Calculated properties

Calculations on orthorhombic hafnium molybdenum nitride Hf₂MoN₃ in Immm, no. 71 with r²SCAN-L yield a N(E) within ~0.2 eV of EF of 0.362 states/eV per atom. With r²SCAN, we obtain for Pt2AuZn3 in P4/mmm a N(E) within ~0.2 eV of EF of 0.247 states/eV per atom.